First-principles data

Sr3BiS4 in I4/mmm, (100) surface, 9.0 Å film by r2SCAN meta-GGA → specific surface energy 0.36 J m⁻²
CoPt$_{2}$Cu (11-20) in R3m, no. 160, 5.3 Å thick layer by PET-OMat-S (machine-learned potential) → specific surface energy 2.04 J m⁻²
In5P3As2 in R-3m, (11-20) surface, 5.8 Å film by DFT-LDA (remark: doubtful: it includes the strain energy of another functional's geometry) → specific surface energy 0.76 J m⁻²
SrAg$_{2}$GeS$_{4}$ (010) in Pmn2$_{1}$, no. 31, 13.0 Å thick layer by SevenNet-l3i5 (machine-learned potential) → specific surface energy 0.12 J m⁻²
U$_{2}$RuC$_{2}$ (001) in I4/mmm, no. 139, 18.5 Å thick layer by DFT (PBEsol) → specific surface energy 2.22 J m⁻²
Pb$_{7}$Se$_{6}$Te (001) in C2/m, no. 12, 9.6 Å thick layer by r2SCAN meta-GGA → specific surface energy 0.29 J m⁻²
ScNbSi in P4/nmm, (001) surface, 14.6 Å film by r2SCAN meta-GGA → specific surface energy 1.14 J m⁻²
ZnAlSbTe (11-20) in R3m, no. 160, 8.7 Å thick layer by LAK (remark: doubtful: it includes the strain energy of another functional's geometry) → specific surface energy 0.48 J m⁻²